First-principles data

CdCu2SiSe3S in Cm; HSE06+D3; volume 20.9 Å³/atom
Eu3HgO in Pm-3m; r2SCAN; volume 24.9 Å³/atom